First-principles data

| compound | space group | system | theory | remark | density of states N(E) averaged over approximately E_F ± 0.2 eV [states/eV per atom] |
|---|---|---|---|---|---|
| rhombohedral Pb2Pt3TeS | R3m, rhombohedral | uniaxially strained by -1.5% along [0001], zero transverse strain | GGA-PBE | doubtful | 0.272 |